| Compound | Space group | Method | Average electron effective mass [m_e] |
|---|---|---|---|
| Ba2SrZr2PbO9 | P-3m1 | GGA-PBEsol | 0.64 |